First-principles data

- MgCd3Zn2Te5Se [#8]: HSE mixing enthalpy with respect to Cm MgCd3Zn2Se6 and Cm MgCd3Zn2Te6 22.20 meV per atom